r2SCAN + T-matrix and Boltzmann transport predicts that a Gd_In center in zinc blende InP (charge state q = 0) (remark: this method missed its lab check) has a threshold defect concentration (lowering the lattice thermal conductivity at 300 K by 10%) of 1.4e+18 cm⁻³ and a threshold defect concentration (lowering the lattice thermal conductivity at 300 K by 50%) of 3.5e+19 cm⁻³.
r2SCAN + T-matrix and Boltzmann transport gives a Ga_Zn center in zincite (ZnO) (defects of charge +1, no scattering by free electrons or holes, mean over crystal directions) (remark: this method missed its lab check on dopants that give free carriers; the defect's scattering is probably a little low) a threshold defect concentration (lowering the lattice thermal conductivity at 300 K by 10%) of 1.3e+20 cm⁻³.
r2SCAN + T-matrix and Boltzmann transport predicts that an O_i center in zinc blende AlP (charge state q = 0) (remark: this method missed its lab check; may not be converged in the phonon mesh; rough, as an atom is too loosely held to be harmonic; its structure depends on the supercell's size) has a threshold defect concentration (lowering the lattice thermal conductivity at 300 K by 10%) of 8.2e+18 cm⁻³ and a threshold defect concentration (lowering the lattice thermal conductivity at 300 K by 50%) of 1.4e+20 cm⁻³.
PBEsol (partly with r2SCAN force constants) + T-matrix and Boltzmann transport predicts that Cu on B's site in cubic BAs (F-43m) (charge -2, no free-carrier scattering) (remark: the same calculation in r2SCAN missed its lab check on dopants that give free carriers) has a threshold defect concentration (lowering the lattice thermal conductivity at 300 K by 10%) of 5.7e+17 cm⁻³ and a threshold defect concentration (lowering the lattice thermal conductivity at 300 K by 50%) of 6.2e+18 cm⁻³.
PBEsol (partly with r2SCAN force constants) + T-matrix and Boltzmann transport predicts that a Pt_Si center in 3C-SiC (F-43m) (q = +2, without phonon-carrier scattering) (remark: the same calculation in r2SCAN missed its lab check on dopants that give free carriers; the defect's scattering is probably a little low; from a small supercell, whose images affect the defect strongly) has a threshold defect concentration (lowering the lattice thermal conductivity at 300 K by 10%) of 1.8e+18 cm⁻³ and a threshold defect concentration (lowering the lattice thermal conductivity at 300 K by 50%) of 3.7e+19 cm⁻³.
PBEsol (partly with r2SCAN force constants) + T-matrix and Boltzmann transport predicts that an In_Si center in beta-Si3N4 (In relaxed into a vacancy–In_i-like complex with q = -3, phonon–electron scattering omitted, directional avg.) (remark: the same calculation in r2SCAN missed its lab check on dopants that give free carriers; the defect's scattering is probably a little low; this method makes the pure crystal's conductivity far too high; a defect's relative effect may be much too large) has a threshold defect concentration (lowering the lattice thermal conductivity at 300 K by 10%) of 2.2e+18 cm⁻³ and a threshold defect concentration (lowering the lattice thermal conductivity at 300 K by 50%) of 3.3e+19 cm⁻³.
r2SCAN + T-matrix and Boltzmann transport predicts that a Se_Ge center in zinc blende GeSi (ordered structure, charge state +1, 1 unpaired electron, free-carrier scattering neglected) (remark: this method missed its lab check on dopants that give free carriers; leaves out scattering by the defect's spin or reorientation; the real, disordered material conducts heat much less well) has a threshold defect concentration (lowering the lattice thermal conductivity at 300 K by 10%) of 1.5e+18 cm⁻³ and a threshold defect concentration (lowering the lattice thermal conductivity at 300 K by 50%) of 2.9e+19 cm⁻³.
PBEsol (partly with r2SCAN force constants) + T-matrix and Boltzmann transport predicts that a Cu_i center in c-BN (q = -1, without phonon-carrier scattering) (remark: the same calculation in r2SCAN missed its lab check on dopants that give free carriers; the defect's scattering is probably a little low; from a small supercell, whose images affect the defect strongly) has a threshold defect concentration (lowering the lattice thermal conductivity at 300 K by 10%) of 1.6e+18 cm⁻³ and a threshold defect concentration (lowering the lattice thermal conductivity at 300 K by 50%) of 2.8e+19 cm⁻³.
PBEsol (partly with r2SCAN force constants) + T-matrix and Boltzmann transport predicts that a Li_i center in C (Fd-3m) (q = +1, without phonon-carrier scattering) (remark: the same calculation in r2SCAN missed its lab check on dopants that give free carriers; from a small supercell, whose images affect the defect strongly) has a threshold defect concentration (lowering the lattice thermal conductivity at 300 K by 10%) of 8.4e+18 cm⁻³ and a threshold defect concentration (lowering the lattice thermal conductivity at 300 K by 50%) of 1.6e+20 cm⁻³.
r2SCAN + T-matrix and Boltzmann transport gives an As_In center in c-In2O3 (+2 charge state on the S6 indium site, excluding phonon scattering by free carriers) (remark: this method missed its lab check on dopants that give free carriers; the defect's scattering is probably a little low) a threshold defect concentration (lowering the lattice thermal conductivity at 300 K by 10%) of 1.3e+20 cm⁻³.
HSE06 (partly with r2SCAN force constants) + T-matrix and Boltzmann transport gives Se on O's site in ZnInGaO4 (R3m) (ordered model, (1 Ga + 3 Zn)-coordinated O site, neutral, averaged over directions) (remark: the same calculation in r2SCAN missed its lab check; the real, disordered material conducts heat much less well) a threshold defect concentration (lowering the lattice thermal conductivity at 300 K by 10%) of 2.4e+19 cm⁻³ and a threshold defect concentration (lowering the lattice thermal conductivity at 300 K by 50%) of 7.9e+20 cm⁻³.
r2SCAN + T-matrix and Boltzmann transport gives Nb on Ga's site in beta-Ga2O3 (C2/m) (octahedral Ga site, charge +2, no free-carrier scattering, averaged over directions) (remark: this method missed its lab check on dopants that give free carriers; the defect's scattering is probably a little low) a threshold defect concentration (lowering the lattice thermal conductivity at 300 K by 10%) of 4.2e+19 cm⁻³ and a threshold defect concentration (lowering the lattice thermal conductivity at 300 K by 50%) of 7.5e+20 cm⁻³.
PBEsol (partly with r2SCAN force constants) + T-matrix and Boltzmann transport gives a Ti_Ga center in zinc blende GaP (F-43m) (q = +1, without phonon-carrier scattering) (remark: the same calculation in r2SCAN missed its lab check on dopants that give free carriers; the defect's scattering is probably a little low; from a small supercell, whose images affect the defect strongly) a threshold defect concentration (lowering the lattice thermal conductivity at 300 K by 10%) of 4.3e+18 cm⁻³ and a threshold defect concentration (lowering the lattice thermal conductivity at 300 K by 50%) of 6.3e+19 cm⁻³.
r2SCAN + T-matrix and Boltzmann transport predicts that a Ta_In center in zinc blende InAs (q = +2, without phonon-carrier scattering) (remark: this method missed its lab check on dopants that give free carriers; the defect's scattering is probably a little low; the change in the bonds probably reaches beyond the atoms calculated; the host's gap nearly or wholly closes in this functional) has a threshold defect concentration (lowering the lattice thermal conductivity at 300 K by 10%) of 1e+19 cm⁻³ and a threshold defect concentration (lowering the lattice thermal conductivity at 300 K by 50%) of 1.4e+20 cm⁻³.
r2SCAN + T-matrix and Boltzmann transport predicts that Ge on Ga's site in zinc-blende GaSb (F-43m) (charge +1, no free-carrier scattering) (remark: this method missed its lab check on dopants that give free carriers; the defect's scattering is probably a little low; the change in the bonds probably reaches beyond the atoms calculated) has a threshold defect concentration (lowering the lattice thermal conductivity at 300 K by 10%) of 2.1e+20 cm⁻³.
PBEsol (partly with r2SCAN force constants) + T-matrix and Boltzmann transport predicts that interstitial Si in wurtzite GaN (P63mc) (charge +4, no free-carrier scattering, averaged over directions) (remark: the same calculation in r2SCAN missed its lab check on dopants that give free carriers; the defect's scattering is probably a little low) has a threshold defect concentration (lowering the lattice thermal conductivity at 300 K by 10%) of 2.4e+18 cm⁻³ and a threshold defect concentration (lowering the lattice thermal conductivity at 300 K by 50%) of 3.7e+19 cm⁻³.
HSE06 (partly with r2SCAN force constants) + T-matrix and Boltzmann transport predicts that a Si_B center in zinc blende BP (q = +1, without phonon-carrier scattering) (remark: the same calculation in r2SCAN missed its lab check on dopants that give free carriers) has a threshold defect concentration (lowering the lattice thermal conductivity at 300 K by 10%) of 7.4e+18 cm⁻³ and a threshold defect concentration (lowering the lattice thermal conductivity at 300 K by 50%) of 1.7e+20 cm⁻³.
PBEsol (partly with r2SCAN force constants) + T-matrix and Boltzmann transport gives Mg on Sn's site in rutile SnO2 (P42/mnm) (charge -2, no free-carrier scattering, averaged over directions) (remark: the same calculation in r2SCAN missed its lab check on dopants that give free carriers; the defect's scattering is probably a little low) a threshold defect concentration (lowering the lattice thermal conductivity at 300 K by 10%) of 4e+19 cm⁻³ and a threshold defect concentration (lowering the lattice thermal conductivity at 300 K by 50%) of 6.2e+20 cm⁻³.
r2SCAN + T-matrix and Boltzmann transport gives a N_i center in MgO (Fm-3m) (q = -1, without phonon-carrier scattering) (remark: this method missed its lab check on dopants that give free carriers; the defect's scattering is probably a little low; rough, as an atom is too loosely held to be harmonic) a threshold defect concentration (lowering the lattice thermal conductivity at 300 K by 10%) of 1.5e+19 cm⁻³ and a threshold defect concentration (lowering the lattice thermal conductivity at 300 K by 50%) of 2.2e+20 cm⁻³.
PBEsol (partly with r2SCAN force constants) + T-matrix and Boltzmann transport predicts that V_N in wurtzite InN (P6_3mc) (defects of charge +3, no scattering by free electrons or holes, mean over crystal directions) (remark: the same calculation in r2SCAN missed its lab check on dopants that give free carriers; the defect's scattering is probably a little low; the host's gap nearly or wholly closes in this functional; a lower structure may have been missed; this charge state may not be the stable one) has a threshold defect concentration (lowering the lattice thermal conductivity at 300 K by 10%) of 2.5e+18 cm⁻³ and a threshold defect concentration (lowering the lattice thermal conductivity at 300 K by 50%) of 4e+19 cm⁻³.
HSE06 (partly with r2SCAN force constants) + T-matrix and Boltzmann transport gives a H_i center in zinc blende AlAs (F-43m) (q = +1, without phonon-carrier scattering) (remark: the same calculation in r2SCAN missed its lab check on dopants that give free carriers; the defect's scattering is probably a little low; rough, as an atom is too loosely held to be harmonic) a threshold defect concentration (lowering the lattice thermal conductivity at 300 K by 10%) of 2.3e+18 cm⁻³ and a threshold defect concentration (lowering the lattice thermal conductivity at 300 K by 50%) of 3.9e+19 cm⁻³.
r2SCAN + T-matrix and Boltzmann transport gives a Cl_As center in zinc blende GaAs (F-43m) (q = +2, without phonon-carrier scattering) (remark: this method missed its lab check on dopants that give free carriers; the defect's scattering is probably a little low; rough, as a distortion around the defect is nearly unstable) a threshold defect concentration (lowering the lattice thermal conductivity at 300 K by 10%) of 4.2e+18 cm⁻³ and a threshold defect concentration (lowering the lattice thermal conductivity at 300 K by 50%) of 7.7e+19 cm⁻³.
r2SCAN + T-matrix and Boltzmann transport predicts that Pt on Si's site in diamond cubic Si (Fd-3m) (charge +1, 1 unpaired electron, no free-carrier scattering) (remark: this method missed its lab check on dopants that give free carriers; leaves out scattering by the defect's spin or reorientation; rough, as its electronic state depends on the k-points) has a threshold defect concentration (lowering the lattice thermal conductivity at 300 K by 10%) of 6.9e+17 cm⁻³ and a threshold defect concentration (lowering the lattice thermal conductivity at 300 K by 50%) of 2.1e+19 cm⁻³.
HSE06 (partly with r2SCAN force constants) + T-matrix and Boltzmann transport predicts that a Na_i center in wurtzite AlN (defects of charge +1, no scattering by free electrons or holes, mean over crystal directions) (remark: the same calculation in r2SCAN missed its lab check on dopants that give free carriers; the defect's scattering is probably a little low) has a threshold defect concentration (lowering the lattice thermal conductivity at 300 K by 10%) of 1.3e+19 cm⁻³ and a threshold defect concentration (lowering the lattice thermal conductivity at 300 K by 50%) of 2.1e+20 cm⁻³.
r2SCAN + T-matrix and Boltzmann transport gives a Rh_Al center in corundum (Al2O3) (defect charge q = 0, orientation-averaged) (remark: this method missed its lab check) a threshold defect concentration (lowering the lattice thermal conductivity at 300 K by 10%) of 3.7e+19 cm⁻³ and a threshold defect concentration (lowering the lattice thermal conductivity at 300 K by 50%) of 6.2e+20 cm⁻³.
r2SCAN + T-matrix and Boltzmann transport gives a Fe_i center in monoclinic HfO2 (charge state +3, 3 unpaired electrons, free-carrier scattering neglected, directionally averaged) (remark: this method missed its lab check on dopants that give free carriers; the defect's scattering is probably a little low; leaves out scattering by the defect's spin or reorientation; the host's anharmonic force constants fit less well than usual) a threshold defect concentration (lowering the lattice thermal conductivity at 300 K by 10%) of 3.5e+19 cm⁻³ and a threshold defect concentration (lowering the lattice thermal conductivity at 300 K by 50%) of 5.5e+20 cm⁻³.
PBEsol (partly with r2SCAN force constants) + T-matrix and Boltzmann transport gives interstitial Si in diamond-cubic Ge (Fd-3m) (neutral) (remark: the same calculation in r2SCAN missed its lab check; from a small supercell, whose images affect the defect strongly; the host's gap nearly or wholly closes in this functional) a threshold defect concentration (lowering the lattice thermal conductivity at 300 K by 10%) of 7.9e+18 cm⁻³ and a threshold defect concentration (lowering the lattice thermal conductivity at 300 K by 50%) of 1.4e+20 cm⁻³.